{"formula": "InAlSb₂", "sg": "P4̄m2", "case": "-0.8% (001) biaxial strain", "xc": "PBEsol", "lowest optical phonon frequency at Γ (imaginary shown as negative) [1/cm]": 34.18}
{"formula": "HfAuCu₄", "sg": "F4̄3m", "xc": "HSE06", "lowest optical phonon frequency at Γ (imaginary shown as negative) [1/cm]": 97.01}
{"formula": "Cu₃PS₄", "sg": "P4̄3m", "case": "at the lattice parameters of Cu₃PSe₄", "xc": "r2SCAN", "lowest optical phonon frequency at Γ (imaginary shown as negative) [1/cm]": 48.23}
{"formula": "Ti₆O", "sg": "P3̄1m", "xc": "PBEsol", "lowest optical phonon frequency at Γ (imaginary shown as negative) [1/cm]": 145.6}
{"formula": "Ti₃MgC", "sg": "Pm3̄m", "case": "at the lattice parameters of Ti₃AlC", "xc": "PET-OMAD-S (machine-learned potential)", "lowest optical phonon frequency at Γ (imaginary shown as negative) [1/cm]": 221.6}
{"formula": "AlCl₃", "sg": "R3̄", "xc": "LDA", "lowest optical phonon frequency at Γ (imaginary shown as negative) [1/cm]": 121.0}
{"formula": "TiSnS2Se2", "sg": "Pm", "case": "at 6 GPa", "xc": "rVV10", "lowest optical phonon frequency at Γ (imaginary shown as negative) [1/cm]": 64.31}
{"formula": "Fe₂CoZn", "sg": "P4mm", "xc": "r2SCAN", "lowest optical phonon frequency at Γ (imaginary shown as negative) [1/cm]": 181.6}
{"formula": "Cd₄MgZnSe₅Te", "sg": "Cm", "case": "-3% equibiaxial strain in (001), other strain components zero", "xc": "r2SCAN", "lowest optical phonon frequency at Γ (imaginary shown as negative) [1/cm]": 25.46}
{"formula": "WV₂S₂Se₄", "sg": "Cm", "xc": "r2SCAN+D3(BJ)", "lowest optical phonon frequency at Γ (imaginary shown as negative) [1/cm]": 83.84}
{"formula": "HfGe", "sg": "Pnma", "xc": "r2SCAN", "lowest optical phonon frequency at Γ (imaginary shown as negative) [1/cm]": 73.40}
{"formula": "Ti₂CuAl", "sg": "P4/mmm", "xc": "PBEsol", "lowest optical phonon frequency at Γ (imaginary shown as negative) [1/cm]": 168.1}